r2SCAN ΔSCF on r2SCAN+rVV10 geometries predicts that a surface Ti atom (bonded to 5 N, and to Cl of the adsorbate; 0.1 Å below the adsorbate-free surface's top heavy atom; one of 3 alike) beside reacted Si(nPr)Cl3 (split into C3H7Cl2Si (on Ti) and Cl (on Ti)) on bare TiN (100) substrate (coverage 0.86 × 10¹⁴ cm⁻²) (remark: its lab check passed, but had no case like this; its calibration, in a metal, may not carry over; other products may be lower) has a Ti 2p3/2 BE (vs. E_F, one-point calibration to experiment) of 454.96 eV.

r2SCAN ΔSCF on r2SCAN+rVV10 geometries predicts that a surface Ti atom (bonded to 8 Si, and to F of the adsorbate; 0.1 Å above the adsorbate-free surface's top heavy atom) beside intact adsorbed WF6 on pristine (001) facet of C54-type TiSi2 (coverage 0.64 × 10¹⁴ cm⁻²) (remark: its lab check passed, but had no case like this; the thin slab distorts; the surface is metastable, as it has a lower form; its calibration, in a metal, may not carry over; at best metastable, as a reacted form is lower) has a Ti 2p3/2 BE (vs. E_F, one-point calibration to experiment) of 454.29 eV.